Simulation summary

According to HSE, SnGaBaH (P3m1) has a net magnetization of 0.00 μ_B/atom. At the r²SCAN+rVV10 level, RaBaZnN2 (P4/mmm) shows a K$_0$ of 59 GPa. According to r²SCAN, Er$_{2}$PdSn$_{6}$ (Cmmm, No. 65) (remark: 4f moments left out) has a net magnetization of 0.00 μ_B/atom. According to a calculation of effective masses (r²SCAN on HSE06's structure, without spin-orbit coupling), BeCd$_2$O$_3$ (Cmc2$_1$) has a lowest hole effective mass in any crystal direction of 0.79 m₀, a maximum eigenvalue of the hole effective-mass tensor of 7.31 m₀, a splitting between the top two valence bands at the VBM of 0.02 eV, a minimum energy separation to the next conduction band for states near the CBM of 3.90 eV, a smallest energy separation to the next band among states near the valence band maximum of 0.00 eV and a larger of the average electron and hole effective masses in r2SCAN of 1.62 m₀. At the r²SCAN level, Na$_3$BN$_2$ (P4$_2$/mnm) (remark: without LO-TO splitting) shows a highest-frequency Γ mode without LO–TO splitting of 1656 cm⁻¹. According to PBEsol, from the optical spectrum, SnMgY$_2$ (Fm$\bar{3}$m) (wavelength: 633, thickness: 10) has a ħω_p (Drude) of 3.67 eV. At the r²SCAN level, OsTcV$_2$ (Fm$\bar{3}$m) shows a net magnetization of 0.15 μ_B/atom. At the r²SCAN level, Sc$_2$LiCF$_3$ (P6$_3$/mmc) shows a calculated band-gap energy of 1.36 eV. At the r²SCAN level, OsNbSb (F$\bar{4}$3m) shows an E$_f$ of -0.39 eV per atom. At the Boltzmann equation in PET-MAD (on a structure that the potential relaxed and DFT didn't) level, BiAlGaSb (R3m) (temperature: 300, grain: 50) shows a mean LTC at room temperature (phonon Boltzmann equation, machine-learned force field) of 22.10 W/(m K), a phonon thermal conductivity in the direction of highest conductivity at room temperature from Boltzmann transport calculations with an ML potential of 23.40 W/(m K), a LTC in the most thermally resistive direction at room temperature from the phonon Boltzmann equation with MLIP force constants of 19.3 W/(m K), a κ$_L$ anisotropy (max/min) at room temperature from the phonon BTE with an ML potential of 1.22, a directionally averaged lattice thermal conductivity κ$_L$ of the isotopically pure crystal at room temperature from the phonon BTE with an ML potential of 22.20 W/(m K) and an average phonon linewidth as a percentage of frequency at room temperature from a BTE calculation with a machine learning potential (MLP) of 0.5 %. At the r²SCAN level, TiOF2 (Pm) shows a total (electronic + ionic) dielectric constant of 30.4. According to r²SCAN, AuLa (Pnma) has a density of 10.10 g/cm^3, a cohesive energy (E$_{coh}$) of 4.57 eV per atom and a total density of states (TDOS) at E$_F$ of 0.72 per eV per atom. At the r²SCAN level, AlIrLaSi (Cmcm) shows a calculated band-gap energy of 0.00 eV. According to r²SCAN, CuZnGa (F-43m) has a K$_0$ of 96 GPa. At the r²SCAN level, ScPO4 (I41/a) shows a density of 4.04 g/cm^3, an energy above the lowest-energy combination of other phases of 107 meV/atom and a cohesive energy (E$_{coh}$) of 6.19 eV per atom. Experiment gives ScPO4 (tetragonal, I41/amd) a density of 3.7 g/cm³. At the the Bethe-Salpeter equation (on r²SCAN's bands) level, Li3Ge4Br11 (C2/m) shows a lowest singlet exciton binding energy from the Bethe–Salpeter equation of 0.450 eV, an energy of the first bright exciton relative to the lowest singlet exciton of 78 meV, a splitting between the lowest singlet and the first non-dark singlet of 78 meV, a total oscillator strength of the first bright excitonic transition of 0.15 per nm³, an oscillator strength of the first bright exciton along its strongest polarization direction of 0.4 per nm³ and a ΔE$_{ST}$ of 423.2 meV.